{"formula": "ordered Cd0.25Zn0.75O", "sg": "R-3m", "case": "biaxial ε∥ = +1%, (0001) plane", "xc": "SevenNet-0+D3(BJ) (machine-learned potential)", "volume per atom [Å3/atom]": 10.9}
{"formula": "BaAg2MnS4", "sg": "I222", "xc": "DFT-PBEsol", "volume per atom [Å3/atom]": 21.5}
{"formula": "NbVN2", "sg": "Fdd2", "xc": "DFT-r2SCAN", "volume per atom [Å3/atom]": 9.8}
{"formula": "Ge3SnHf2O9", "sg": "P4/mmm", "case": "at 1.5 GPa", "xc": "DFT-r2SCAN", "volume per atom [Å3/atom]": 13.2}